Computed values

Within r2SCAN+rVV10, V₆Mo in R3̄ is found to have a mean atomic volume of 13.5 Å³/atom.
Sn2Pb2S3Se in Pmmm was studied in PET-OMat-S (machine-learned potential), where its G_H equals 24.62 GPa, its polycrystalline Young's modulus (Hill) equals 63.42 GPa, its largest normal-mode wavenumber at the simulation cell's Brillouin-zone center equals 196.0 cm⁻¹, its Poisson's ratio (Hill) equals 0.288, its longitudinal sound speed in the polycrystalline material equals 3.595 km s⁻¹ and its speed of sound (shear waves, polycrystal) equals 1.961 km s⁻¹.
Within hybrid DFT (HSE06), HfMo₃N₄ in Pm3̄m (cell parameters taken from HfTi₃N₄) is found to have a calculated E_gap of 0.00 eV.
Within DFT (PBEsol), Ca2Mn4PbGe3 in Amm2 is found to have a magnetization M of 0.82 μ_B/atom.
Within DFT (PBEsol), In4Ga2As3Sb3 in P3m1 (+1% uniaxial strain along [1-100], other dimensions held) is found to have a lowest ω_opt(Γ) (< 0 if imaginary) of 24.06 cm⁻¹.
Within hybrid DFT (HSE06), MgLu₃O in Pm3̄m is found to have an average DOS within approximately ±0.2 eV of the Fermi level of 0.448 states/eV per atom.
Within DFT (r2SCAN), TaRu₅Si₄ in P4/mmm is found to have a lattice constant a of 2.912 Å, a unit cell dimension c of 15.31 Å, a mass per unit volume of 10.21 g/cc, an average nearest-neighbor distance ⟨d_NN⟩ of 2.515 Å, a shortest Si–neighbor distance in the first coordination shell of 2.457 Å and a longest Si–X distance (X = first-shell neighbor) of 2.573 Å.
HgSc₂SeTe₃ in P1 was studied in hybrid DFT (HSE06), where its mass per unit volume equals 5.011 g/cc, its average nearest-neighbor distance ⟨d_NN⟩ equals 2.696 Å, its lattice constant a equals 6.231 Å, its b-axis length equals 6.350 Å, its unit cell dimension c equals 7.697 Å and its ⟨d⟩ from the Sc site to its 4 NNs equals 2.741 Å.
Within r2SCAN+D3(BJ), In2Se5S in P1 is found to have an average distance between S and its 2 nearest neighbours of 2.511 Å.
laurite (RuS₂) (9 GPa) was studied in DFT (PBEsol) (remark: without LO-TO splitting), where its ω_max(Γ) equals 465 cm⁻¹.
NbRh₃ in Pm3̄m was studied in HSE12, where its calculated E_gap equals 0.00 eV.
RbLiTl₂BrCl₃ in Pm was studied in PET-OMAD-S (machine-learned potential), where its mean atomic volume equals 31.4 Å³/atom.